Calculated properties

* ferroelectric orthorhombic hafnium oxide, oxygen-oxygen pair (O_i–O_i), charge -1, spin 1/2, about C1 symmetry, nucleus: Hf with 7 O at 2.05 to 2.24 Å, 2.05 Å from the atom with the most spin: HSE (remark: this charge is never the stable one; the electron may be partly the host's own; the isotropic part lacks core polarization) ¹⁷⁷Hf HFC principal value A_ii (lowest in magnitude) -12.1 MHz, hafnium-177 hyperfine interaction tensor eigenvalue with the middle absolute value -12.2 MHz, largest-magnitude principal value of the ¹⁷⁷Hf hyperfine tensor -13.5 MHz